DFT results

diffusion Monte Carlo on cohesion (with LDA's fixed nodes, against r2SCAN+rVV10) gives Sc2SeS2 [C2/c, No. 15] a ΔE_coh (DMC − DFT) of -0.28 eV/atom.